Calculated properties

YIrZn (Cmcm), substitutional platinum impurity at the iridium site, sublattice concentration 1/12 | DFT-r2SCAN | lattice constant a 4.141 Å | lattice constant b 9.894 Å | lattice constant c 5.535 Å | mean distance from the doped site to its 11 nearest neighbours 2.913 Å | change in volume per atom 0.274 %